Calculations on a substitutional W impurity at the Zr site in m-ZrO2 with DD-RSH-CAM (remark: spin-orbit coupling matters here, and is left out; less sure for a partly filled d or f shell; a charge may not be stable) yield a (-1/-2) level relative to the valence band maximum of 6.16 eV and a (-1/-2) level's depth below the conduction band minimum of 0.13 eV.
Calculations on free-standing 2H-MoS2 monolayer with Nb at the Mo site with HSE06 (remark: such values missed their lab check) yield a (+1/0) level relative to the valence band maximum of -0.19 eV, a (+1/0) level's depth below the conduction band minimum of 2.41 eV, an ε(+1/0) vs. vacuum of -6.56 eV, a (0/-1) level relative to the valence band maximum of 0.66 eV, a (0/-1) level's depth below the conduction band minimum of 1.57 eV and an ε(0/-1) vs. vacuum of -5.72 eV.
Calculations on interstitial Ag in bixbyite In2O3 in Ia-3 with HSE06 (remark: a lower state may be missing; less sure for a partly filled d or f shell; a charge may not be stable; the carriers may be the host's own; the host's gap may be too narrow; this method missed its lab check) yield a (+3/+2) level relative to the valence band maximum of 0.17 eV and a (+3/+2) level's depth below the conduction band minimum of 2.43 eV.
With HSE06, we obtain for a C-on-Si antisite paired with a H interstitial in β-SiC (global-minimum configuration found for each charge state) (remark: not checked against measurements) a (+1/0) level relative to the valence band maximum of 1.47 eV, a rate of change with pressure of E_T − E_V for the (+1/0) level of 3 meV/GPa and a linear pressure coefficient of E_CBM − ε(+1/0) of -6 meV/GPa.
With HSE06, we obtain for a substitutional Sn impurity at the Mg site in rutile MgF2 in P4_2/mnm (remark: the host's gap may be too narrow) a (0/-1) level relative to the valence band maximum of 9.10 eV and a (0/-1) level's depth below the conduction band minimum of 0.37 eV.
Calculations on an As interstitial in ordered GeSe0.75S0.25 in P-1 (alloy with an ordered atomic arrangement) with r2SCAN+rVV10 with HSE06 band edges (remark: a lower state may be missing; a charge may not be stable) yield a (+3/+1) level relative to the valence band maximum of 0.15 eV and a (+3/+1) level's depth below the conduction band minimum of 1.31 eV.
Calculations on free-standing 2H-WSe2 monolayer with Na at the W site with r2SCAN+rVV10 + spin-orbit coupling (remark: such values missed their lab check) yield a (-1/-2) level relative to the valence band maximum of 1.57 eV, a (-1/-2) level's depth below the conduction band minimum of -0.16 eV and an ε(-1/-2) vs. vacuum of -3.51 eV.
Calculations on an O vacancy defect in InGaZnO4 in P2/m (cation-ordered structure, O site coordinated by 1 Ga + 3 In, average distance 2.15 Å, total magnetic moment 0 μB for q = +2 and 1 μB for q = +1, metastable configuration for q = +1) with HISS (remark: one charge is never the lowest (negative U); this method missed its lab check) yield a (+2/+1) level relative to the valence band maximum of 3.55 eV and a (+2/+1) level's depth below the conduction band minimum of 0.49 eV.
Calculations on a Co interstitial in Si with HSE06 (remark: a lower state may be missing; less sure for a partly filled d or f shell; this method missed its lab check) yield a (+1/0) level relative to the valence band maximum of 1.11 eV and a (+1/0) level's depth below the conduction band minimum of 0.03 eV. Experimentally, Si (Fd-3m) has a defect level above the valence band of 0.31 eV (for Co, donor, assigned to interstitial Co, site assignment unconfirmed).
With dielectric-dependent range-separated hybrid r2SCAN, we obtain for Cr on Mo's site in free-standing monolayer MoSi2N4 (remark: such values missed their lab check) a (+1/0) level relative to the valence band maximum of 0.13 eV, a (+1/0) level's depth below the conduction band minimum of 2.72 eV, an ε(+1/0) vs. vacuum of -5.90 eV, a (0/-1) level relative to the valence band maximum of 2.34 eV, a (0/-1) level's depth below the conduction band minimum of 0.51 eV and an ε(0/-1) vs. vacuum of -3.69 eV.
With HISS, we obtain for a substitutional Ir impurity at the Si site in alpha-quartz SiO2 in P3_221 (spin state with total moment 2 μB for defect charge -3 and 1 μB for defect charge -4) (remark: the spin is unsure; an unsure charge correction; this method missed its lab check) a (-3/-4) level relative to the valence band maximum of 8.29 eV and a (-3/-4) level's depth below the conduction band minimum of 0.69 eV.
With rev-vdW-DF2, we obtain for CO on P's site in free-standing monolayer phosphorene (remark: depends on the cell's size; such values missed their lab check) a (+1/0) level relative to the valence band maximum of -0.25 eV, a (+1/0) level's depth below the conduction band minimum of 1.03 eV and an ε(+1/0) vs. vacuum of -5.41 eV.